{"compound": "4H-carborundum", "system": "(Cᵢ + Nᵢ) complex, 4H polytype, charge 0, spin 1/2, about C1 symmetry, nucleus: C with 4 Si at 1.82 to 1.91 Å, 2.83 Å from the atom with the most spin", "method": "DD-PBE0 on HSE06 geometries", "remark": "this charge is never the stable one", "carbon-13 contact hyperfine coupling [MHz]": 33.8, "¹³C anisotropic hyperfine parameter b (A∥ = a + 2b) [MHz]": 3.71, "net spin within the atom's Voronoi cell [electrons]": 0.036}